First-principles data

MACE-MPA-0 (machine-learned potential) predicts that Ag₃Cd₂SbO₆ (space group C2/m) has a bulk modulus of 88 GPa. TM predicts that Co₃CuInBi (space group P3m1) has a magnetic moment of 0.33 μB per atom. PBEsol predicts that PtCu₅Co₄ (space group P3m1) has a density of states within about 0.2 eV of the Fermi level of 0.797 states/eV per atom, a spin polarisation near the Fermi level of -54.29 % and a largest spin moment on one atom of 1.654 μB. PET-OMat-S (machine-learned potential) gives Cs₂Na₂NiPdSe₄ (space group Pmm2) (remark: without LO-TO splitting) a highest zone-center phonon of 255 cm⁻¹.